With LDA, we obtain for ordered In<sub>0.2</sub>Ga<sub>0.4</sub>Al<sub>0.4</sub>P in #8 (same cell size and shape as InGa<sub>2</sub>Al<sub>2</sub>As<sub>5</sub>) a computed energy band gap of 1.15 eV.
Calculations on LiOH in P4/nmm with rev-vdW-DF2 yield a computed energy band gap of 4.14 eV.
With HSE06, we obtain for cubic perovskite lead titanium oxide (input space group Pmmm, No. 47) a computed energy band gap of 2.74 eV.
Calculations on ordered Mg<sub>0.5</sub>Zn<sub>0.5</sub>O in #8 (P = 4 GPa) with HSE06@PBE yield a computed energy band gap of 3.83 eV. As measured, Mg0.5Zn0.5O (alloy) has a band gap of 4.5 eV (film, metastable solid solution).
With PBEsol, we obtain for GaGeScSe<sub>4</sub> in #119 (same cell size and shape as GeScSbSe<sub>4</sub>) a computed energy band gap of 0.00 eV.
With PBEsol, we obtain for a two-dimensional structure of ordered Ge<sub>0.5</sub>Sn<sub>0.5</sub>SSe (biaxially strained in plane by -2.4%) (remark: doubtful: the gap is so narrow that the bands may be crossed or inverted) a computed energy band gap of 0.10 eV.
With LDA, we obtain for RuCo<sub>3</sub> intermetallic in #12 (same cell size and shape as FeCo<sub>3</sub>) a computed energy band gap of 0.00 eV.
Calculations on GaVO4 in Cmmm with AM05 yield a computed energy band gap of 0.37 eV.